Calculated properties

Crystal, Symmetry, Case, Theory, Average outward movement of the atoms coordinating the defect site [Å], Largest displacement magnitude among host-lattice atoms [Å]
GeN8Si3Sn2, R3m, "neutral V_Sn defect (4-fold site), supercell size: 28 atoms", r2SCAN, 0.088, 0.136
CaY2ZrAs4, P2/m, "neutral Ca-on-Zr antisite, 32-atom cell", r2SCAN, 0.137, 0.144
Ge4IrRh3, Pm, "neutral Rh_Ge defect (site 4 of 4), supercell size: 32 atoms", r2SCAN, 0.036, 0.130
FrLiO4W, I-4, "neutral V_Fr defect, supercell size: 28 atoms", r2SCAN, 0.017, 0.176
AsMnNi14, P4/mmm, "neutral V_Ni defect (site 1 of 5), supercell size: 32 atoms", r2SCAN, -0.038, 0.059
K2NbO6Ti, P4mm, "neutral V_O defect (site 4 of 4), supercell size: 30 atoms", r2SCAN, 0.157, 0.319
Ga4Al3Sb7, R3, "neutral Al vacancy, 28-atom cell", r2SCAN, -0.263, 0.292
AlO4Pt, I4_1md, "neutral V_Pt defect, supercell size: 24 atoms", r2SCAN, 0.110, 0.240
HgSSe3Zn3, P1, "neutral Hg_Zn defect (next to 2 S and 2 Se), supercell size: 32 atoms", HSE06, 0.165, 0.176
Sr2Cu4AsSb3, P-4m2, "neutral Cu vacancy (site 2 of 3), 30-atom cell", r2SCAN, -0.013, 0.058
Al5Co6Ti, Cmmm, "neutral Co_Al defect (site 1 of 3), supercell size: 36 atoms", r2SCAN, -0.032, 0.038
MoPdTiZr, F-43m, "neutral V_Ti defect, supercell size: 32 atoms", r2SCAN, 0.024, 0.051
N6Nb5Zr, R32, "neutral V_N defect, supercell size: 48 atoms", r2SCAN, 0.009, 0.049
In3Te3Y10, P-62m, "neutral In_Te defect, supercell size: 32 atoms", r2SCAN, -0.019, 0.076
SrIr2B2, Fddd, "neutral Sr vacancy, 30-atom cell", r2SCAN, -0.005, 0.048
RuTiZn, I4mm, "neutral V_Ru defect, supercell size: 27 atoms", r2SCAN, -0.017, 0.120